Calculations on MoPd3 (I4/mmm) with EAM (force field) yield an elastic constant C44 of 55.39 GPa, a highest zone-centre vibration of the computed cell of 202.5 cm⁻¹, a Poisson's ratio (Hill average) of 0.401, a longitudinal speed of sound in a polycrystal of 4.140 km/s, a transverse speed of sound in a polycrystal of 1.685 km/s and an elastic Debye temperature of 227.5 K. With SevenNet-l3i5 (machine-learned potential), we obtain for Mo₂CoNi (I4/mmm) an elastic constant C44 of 116.9 GPa and a Poisson's ratio (Hill average) of 0.407. With PET-OMAD-S (machine-learned potential), we obtain for ZrCuGeP (P4/nmm) an elastic constant C44 of 82.88 GPa, a highest zone-centre vibration of the computed cell of 313.3 cm⁻¹, a Poisson's ratio (Hill average) of 0.248, a longitudinal speed of sound in a polycrystal of 5.829 km/s, a transverse speed of sound in a polycrystal of 3.373 km/s and an elastic Debye temperature of 449.3 K. With MACE-MPA-0 (machine-learned potential), we obtain for SrCaMg₄In₂O₂ (P4/mmm) (1/1 SL) an elastic constant C44 of 41.39 GPa and a Poisson's ratio (Hill average) of 0.287.